Simulation summary

r2SCAN predicts that Ag$_{4}$MgY (C2/m) has a closest Ag–Ag contact distance of 2.87 angstrom, a first-neighbor distance r(Mg–Ag) of 2.87 angstrom and a first-neighbor distance r(Y–Ag) of 3.02 angstrom.